1. C diffusion along the Σ5 (001) twist grain boundary in fcc Rh: RPBE (remark: the same calculation in r2SCAN missed its lab check) E<sub>seg</sub> relative to the most stable bulk Rh site (negative = bound) -0.46 eV